Simulation summary

O8 Si1 Sn3 [Cmmm, orthorhombic], at p = 20 GPa / PBE / electron effective mass: 0.26 m₀
Cd1 K1 N2 Y1 [P4̄m2, tetragonal] / AM05 (remark: doubtful: the gap is so narrow that the bands may be inverted) / electron effective mass: 0.25 m₀
Cd1 Cu2 Se4 Ti1 [I4̄2m, tetragonal] / PBEsol / electron effective mass: 0.81 m₀
Ga1 In1 S1 Se1, 2D sheet, +1% in-plane biaxial strain / MS2 / electron effective mass: 0.22 m₀
Ge2 N8 Si1 Zr3 [Pm, monoclinic] / r2SCAN / electron effective mass: 0.56 m₀
Al1 B1 N2 [Cm, monoclinic] / r2SCAN+rVV10 / electron effective mass: 0.76 m₀
cadmium metavanadate [C2/m, monoclinic] / PBEsol+U (remark: doubtful) / electron effective mass: 3.62 m₀
Sr2ZrTiO6 [P4/mmm] / PBEsol / electron effective mass: 0.58 m₀
monoclinic strontium carbide, uniaxial strain ε = -3% along [001] / PBE / electron effective mass: 0.52 m₀
Cd4 Se3 Te1 [Cm, monoclinic], under +2.25% shear between [010] and [100] / PBEsol (remark: doubtful: the gap is so narrow that the bands may be inverted) / electron effective mass: 0.04 m₀
Mo1 Se8 W3 [Pmm2, orthorhombic], +4.5% (010) biaxial strain / PBE / electron effective mass: 0.55 m₀
pyrite-type MgTe2 [Pa-3] / PBEsol / electron effective mass: 0.41 m₀
MgCd2Zn3O6 [R3] / PBEsol / electron effective mass: 0.11 m₀
Mo2 S1 Te7 W2 [Pm, monoclinic], uniaxial strain ε = +1% along [100] / r2SCAN / electron effective mass: 0.63 m₀
rock-salt RbBr [Fm-3m] / PBE / electron effective mass: 0.39 m₀
Mg1 O6 Sn2 Zn1 [R3, rhombohedral], +1.5% (0001) biaxial strain / RPBE+D3 / electron effective mass: 0.24 m₀